Computed values

We ran HSE06 + spin-orbit coupling on SiSe (silicon monoselenide) (space group Cmc2_1) and found that its equilibrium electron-hole pair density of the undoped crystal at 600 K is 3.5e+15 cm⁻³ and its equilibrium electron-hole pair density of the undoped crystal at 900 K is 1.7e+17 cm⁻³.

When Ta3B2 (space group P4/mbm) is calculated with r2SCAN + spin-orbit coupling (remark: The undoped crystal's own electrons and holes change the coefficient by 10 μV/K or more up to 10²¹ per cm³ at 300 K, up to 10²¹ at 600 K and up to 10²¹ at 900 K, and the second set's often at heavier doping and lower temperature too. Those values hang on the overlap, and on giving electrons and holes the same relaxation time. r2SCAN can close a real gap), the equilibrium electron-hole pair density of the undoped crystal at 300 K is 7e+21 cm⁻³, the equilibrium electron-hole pair density of the undoped crystal at 600 K is 7e+21 cm⁻³ and the equilibrium electron-hole pair density of the undoped crystal at 900 K is 7e+21 cm⁻³.

When Al5C3N (space group P6_3mc) is calculated with HSE06 + spin-orbit coupling, the equilibrium electron-hole pair density of the undoped crystal at 900 K is 8.7e+15 cm⁻³.

We ran HSE06 + spin-orbit coupling on SrYCuSe3 (space group Cmcm) and found that its equilibrium electron-hole pair density of the undoped crystal at 900 K is 7.1e+14 cm⁻³.